Calculated properties

| compound | space group | case | functional | remark | result | observed |
|---|---|---|---|---|---|---|
| SrPbO2 | P-3m1 | - | PBEsol | doubtful | ⟨ε∞⟩ 7.270; n∞ (orientational average) 2.696 | - |
| RbBe4As3 | P4/mmm | - | PBEsol | doubtful | ⟨ε∞⟩ 9.218; n∞ (orientational average) 3.036 | - |
| RbKTiCl6 | I-4 | - | HLE16 | - | ⟨ε∞⟩ 2.820; n∞ (orientational average) 1.679; extraordinary minus ordinary refractive index 0.000 | - |
| NaHgTe | C2/m | - | PBEsol | doubtful | ⟨ε∞⟩ 9.517; n∞ (orientational average) 3.085 | - |
| HgZn3S4 | P3m1 | (0001) in-plane biaxial strain of +2%, no out-of-plane cell relaxation | PBEsol | doubtful | ⟨ε∞⟩ 7.104; n∞ (orientational average) 2.665 | - |
| LuAgSe2 | P-421m | - | PBEsol | doubtful | ⟨ε∞⟩ 9.843; n∞ (orientational average) 3.137 | - |
| yttrium titanium tantalate | P-31c | - | PBEsol | - | ⟨ε∞⟩ 5.127; n∞ (orientational average) 2.264; extraordinary minus ordinary refractive index -0.306 | - |
| RbRhS2 | R3m | - | PBEsol | doubtful | ⟨ε∞⟩ 10.08; n∞ (orientational average) 3.175 | - |
| PbFCl-type lanthanum fluorosulfide | - | (001) plane strained biaxially by -0.5% | PBEsol | doubtful | ⟨ε∞⟩ 5.821; n∞ (orientational average) 2.413 | unstrained LaSF (tetragonal, PbFCl type, P4/nmm): refractive index = 2.06 (least principal value, immersion) |
| In3Ga3P5As | P3m1 | - | PBEsol | doubtful | ⟨ε∞⟩ 12.30; n∞ (orientational average) 3.508 | - |
| monoclinic calcium carbide-II | - | - | PBEsol | - | ⟨ε∞⟩ 4.108; n∞ (orientational average) 2.027 | CaC2 (phase not stated): refractive index = 1.75 (at 589 nm, tetragonal form) |
| HgMg5Se4Te2 | P3m1 | - | EV93 | doubtful | ⟨ε∞⟩ 5.428; n∞ (orientational average) 2.330 | - |
| CsNa2AsSe4 | I-42m | - | AK13 | - | ⟨ε∞⟩ 3.461; n∞ (orientational average) 1.860; extraordinary minus ordinary refractive index 0.010 | - |
| BaAlGeH | P3m1 | +0.5% [0001] uniaxial strain | PBEsol | doubtful | ⟨ε∞⟩ 15.28; n∞ (orientational average) 3.908 | - |
| BaSr2Ti3O9 | P4/mmm | - | PBEsol | - | ⟨ε∞⟩ 6.511; n∞ (orientational average) 2.552; extraordinary minus ordinary refractive index -0.001 | - |
| Na2Ba2UO2S4 | P-1 | - | EV93 | - | ⟨ε∞⟩ 4.723; n∞ (orientational average) 2.173 | - |
| Na2CdSnSSe3 | Cm | - | PBEsol | doubtful | ⟨ε∞⟩ 5.310; n∞ (orientational average) 2.304 | - |
| K2SrCdSb2 | P-4m2 | - | PBEsol | doubtful | ⟨ε∞⟩ 8.910; n∞ (orientational average) 2.985 | - |
| BaSrCa2Sb2O | I4mm | - | AK13 | - | ⟨ε∞⟩ 6.816; n∞ (orientational average) 2.611 | - |
| HgPbTe2 | P-4m2 | - | AK13 | doubtful | ⟨ε∞⟩ 8.767; n∞ (orientational average) 2.961 | - |
| Ca4SbBr5 | C2/m | - | PBEsol | doubtful | ⟨ε∞⟩ 4.329; n∞ (orientational average) 2.080 | - |
| ThRhAs | F-43m | - | PBEsol | doubtful | ⟨ε∞⟩ 21.15; n∞ (orientational average) 4.598 | - |
| K2CdZnF6 | Fm-3m | - | HLE16 | - | ⟨ε∞⟩ 1.892; n∞ (orientational average) 1.376; extraordinary minus ordinary refractive index 0.000 | - |
| GaSeS | P1 | - | PBEsol | doubtful | ⟨ε∞⟩ 8.804; n∞ (orientational average) 2.967 | - |